DFT results

compound & symmetry & system & experiment & theory & remark & electron band mass [m_0] \\
\hline
BaTiO3 & Amm2 & +1.2% biaxial strain in the (001) plane & BaTiO3 (P4mm): electron mass = 6.5 m_e (n-type) & LDA & - & 0.75 \\
orthorhombic magnesium germanium nitride & - & -3% biaxial strain in the (001) plane, other dimensions held & - & r2SCAN+rVV10 & - & 0.28 \\
cubic Al1 Cl6 Cs2 Na1 & Fm-3m, #225 & - & - & r2SCAN & - & 0.45 \\
rhombohedral I6 Pb1 Sn1 & R3, #146 & -0.8% uniaxial strain along [11-20] & - & PBEsol+D3 & - & 0.96 \\
trigonal ordered Si$_{0.5}$Ge$_{0.5}$ & P3m1, #156 & at 4 GPa & - & PBEsol & doubtful: the gap is so narrow that the bands may be inverted & 0.34 \\
orthorhombic tin(II) selenide & Pnma, #62 & +0.75% shear strain between [001] and [100] & - & LDA & - & 0.14 \\
alpha-diselenium dibromide & - & at 6 GPa & - & r2SCAN & - & 0.44 \\
Ga2Al3P3As2 & R3m & -0.75% biaxial strain in the (0001) plane & - & PBE & - & 0.37 \\
As2Te2ClI & P3m1 & - & - & PBE+D3(BJ) & - & 0.23 \\
sperrylite (platinum diarsenide) & - & - & - & PBEsol & doubtful: the gap is so narrow that the bands may be inverted & 0.12 \\
monoclinic titanium orthosilicate & P2$_1$/c, #14 & on the lattice of SnSiO4 & - & r2SCAN & doubtful & 2.09 \\
monoclinic ordered In$_{0.5}$Ga$_{0.5}$S$_{0.75}$Se$_{0.25}$ & Pm, #6 & - & - & PBE+D3(BJ) & - & 0.48 \\